DFT results

h-BN (P63/mmc), vacancy of B, at the measured lattice, charge 0, spin 1/2, about C2v symmetry, nucleus: N with 2 B at 1.40 to 1.41 Å, with the most spin, mean of 2 alike / DD-PBE0 on HSE06 geometries (remark: may be spin-contaminated) / ¹⁴N isotropic hyperfine coupling constant 71.1 MHz / axial part b of the ¹⁴N hyperfine interaction (A∥ = a_iso + 2b) 39.3 MHz / ¹⁴N nuclear quadrupole coupling constant 4.85 MHz / spin density integrated over the atom's Voronoi cell 0.812 electrons
wurtzite GaN (P63mc), S on N's site next to a vacancy of Ga, charge -1, spin 1/2, about C1 symmetry, nucleus: N with 3 Ga at 1.93 to 1.94 Å, with the most spin / HSE / ¹⁴N isotropic hyperfine coupling constant 38.3 MHz / axial part b of the ¹⁴N hyperfine interaction (A∥ = a_iso + 2b) 39.1 MHz / ¹⁴N nuclear quadrupole coupling constant 4.19 MHz / asymmetry parameter η 0.06 / spin density integrated over the atom's Voronoi cell 0.857 electrons / N_s↑ − N_s↓ in the atom's PAW sphere 0.024 electrons
wurtzite AlN (P63mc), Pd on Al's site, charge +2, spin 1/2, about Cs symmetry, nucleus: N with 3 Al at 1.96 Å and 1 Pd at 2.00 Å, 2.0 Å from the atom with the most spin / r²SCAN on HSE06 geometries (remark: in a test radical the isotropic part was over 25% off the all-electron value) / ¹⁴N isotropic hyperfine coupling constant 1.83 MHz / axial part b of the ¹⁴N hyperfine interaction (A∥ = a_iso + 2b) 2.06 MHz